Computed values

crystal, space group, system, method, remark, result, measured
La2AuIn8, #123, "point defect Sr_{La}, on 1 of 8 sublattice sites", MACE-MPA-0 (machine-learned potential), -, substitution energy 0.7 eV, -
SnPbS2, #47, "point defect Sn_{Pb} (q = 0) (site 1 of 2), 24-atom supercell, referenced to the pure elements", PET-MAD-S 1.6 (machine-learned potential), -, defect formation energy 0.6 eV, -
6H-SiC, P63mc, "Mo substituting for Si (site 1 of 3), 4.17% Mo", HISS, doubtful, calculated widest gap near the Fermi level 1.542 eV, "undoped SiC (6H, P63mc): band gap 2.86 eV (300 K)"
PdAu2Ag5, #55, "point defect Pd_{Au} (q = 0), 32 atoms per supercell", r²SCAN, -, density of states within about 0.4 eV of the Fermi level 0.270 states/eV per atom, -
HgPb2Br4, #12, "(001) surface plane, 21.7 Å thick film", HSE, -, electron affinity 4.4 eV, -
Pd3Ge4, #166, "point defect Zn_{Pd} (next to 7 Ge and 1 Pd), on 1 of 12 sublattice sites", BEEF-vdW, -, density of states within about 0.4 eV of the Fermi level 0.398 states/eV per atom, -
MgBrAt, #12, "nanosheet, layer count 1", DFT-LDA, -, cleavage energy 0.1 J/m2, -
TiIrCuAl, F-43m, "neutral Ti-on-Al antisite, 32-atom cell", r²SCAN, -, density of states within about 0.4 eV of the Fermi level 0.599 states/eV per atom, -
ordered Mg0.2Zn0.8S0.8Te0.2, #160, -, r²SCAN, -, lattice constant a 3.957 Å; lattice constant c 48.46 Å, -
Pd6SnSb2, #189, -, HSE, doubtful: it includes the strain energy of another functional's geometry, energy of formation -0.7 eV/atom, -
YLuAu6, #25, -, WC, -, volume 19 Å³/atom, -
Sr2PtNSb, #123, -, optB88-vdW, -, density of states within about 0.4 eV of the Fermi level 0.310 states/eV per atom, -